Calculated properties

We ran ωB97X-D3(BJ) on gaseous CF2Br⁻ (singlet, anion of: bromodifluoromethyl radical) and found that its central atom–ligand distance d(C–F) is 1.345 Å, its internuclear separation R(C–Br) is 2.563 Å, its angle Br-C-F is 98 degrees and its bond angle ∠(F–C–F) is 102 degrees.
We ran ωB97X-D3(BJ) on gaseous CF3Br⁺ (doublet, cation of: bromotrifluoromethane) (remark: a structure keeps a stray imaginary mode) and found that its central atom–ligand distance d(C–F) is 1.276 Å, its internuclear separation R(C–Br) is 2.251 Å, its minimum Br-C-F angle is 101 degrees, its maximum Br–C–F valence angle is 104 degrees, its smallest F–C–F bond angle is 115 degrees and its maximum F-C-F angle is 116 degrees.
When gaseous CF3Cl⁺ (doublet, cation of: chlorotrifluoromethane) is calculated with ωB97X-D3(BJ), the central atom–ligand distance d(C–F) is 1.250 Å, the internuclear separation R(C–Cl) is 2.466 Å, the minimum Cl-C-F angle is 95 degrees, the maximum Cl–C–F valence angle is 97 degrees and the bond angle ∠(F–C–F) is 119 degrees.
We ran ωB97X-D3(BJ) on gaseous CFBrI2⁺ (doublet, rearranged, cation of: bromofluorodiiodomethane) and found that its internuclear separation R(C–F) is 1.319 Å, its internuclear separation R(C–Br) is 1.875 Å and its shortest carbon–iodine distance is 2.145 Å.
We ran ωB97X-D3(BJ) on the gas-phase reaction MoOF4 + Si(OCH3)(OSiH3)3 → MoO(OSi(OSiH3)3)F3 + CH3F (second reactant: a molecular model of a methoxy group; surface modeled: silica) and found that its distance between the newly bonded C and F atoms in the second product is 1.39 Å, its MBO of the newly formed C–F bond in product 2 is 0.86 and its C Hirshfeld charge (product 2) is -0.01 e.
We ran ωB97X-D3(BJ) on gaseous CF2Cl⁻ (singlet, anion of: chlorodifluoromethyl radical) and found that its central atom–ligand distance d(C–F) is 1.376 Å, its internuclear separation R(C–Cl) is 2.153 Å, its angle Cl-C-F is 99 degrees and its bond angle ∠(F–C–F) is 101 degrees.
We ran ωB97X-D3(BJ) on gaseous CFClBr2 (name: dibromochlorofluoromethane) and found that its internuclear separation R(C–F) is 1.342 Å, its internuclear separation R(C–Cl) is 1.752 Å, its central atom–ligand distance d(C–Br) is 1.924 Å, its bond angle ∠(Br–C–Br) is 110 degrees, its angle Br-C-Cl is 111 degrees and its angle Br-C-F is 108 degrees.
When gaseous CH2FO⁻ (singlet, anion of: fluoromethoxy radical) is calculated with ωB97X-D3(BJ), the internuclear separation R(C–F) is 1.613 Å, the C-H bond distance is 1.118 Å and the internuclear separation R(C–O) is 1.261 Å.